{"compound": "Fe2 Pt1", "space_group": "#12", "method": "PBEsol", "length of lattice vector a [Å]": 8.958, "length of lattice vector b [Å]": 2.764, "c [Å]": 6.637, "density [g/cm³]": 13.27, "average nearest-neighbour interatomic distance [Å]": 2.494, "cell angle beta (conventional cell) [deg]": 110.9}
{"compound": "Cd2 Mg1 Te3", "space_group": "#9", "system": "+1% axial strain along [010] at fixed cross-section", "method": "EV93", "average electron effective mass [m0]": 0.15}
{"compound": "Ga1 Mg4 Pt2 Sn1", "space_group": "#187", "system": "uniaxial strain ∥ [1-100]: +0.5%", "method": "SevenNet-0 (machine-learned potential)", "strain energy per atom [meV atom⁻¹]": 0.085, "applied uniaxial stress (σ > 0 for tension) [GPa]": 0.290}
{"compound": "Ba1 Cu1 F2 O2 Sr1", "space_group": "#63", "method": "r2SCAN+rVV10", "formation energy per atom [eV per atom]": -2.87}
{"compound": "Hf4Mn2Fe3Co3", "space_group": "R-3m", "method": "HSE06", "theoretical electronic band gap [eV]": 0.00}
{"compound": "B1 Ga1 Zr4", "space_group": "#124", "system": "under 5 GPa", "method": "r²SCAN", "volume per atom [Å3/atom]": 17.7}
{"compound": "Cu5 Ta1", "space_group": "#189", "method": "RPA@r2SCAN", "formation energy per atom [eV per atom]": 0.11}
{"compound": "RaPdCl6", "space_group": "R-3m", "method": "PBEsol", "remark": "doubtful", "average electron effective mass [m0]": 0.49}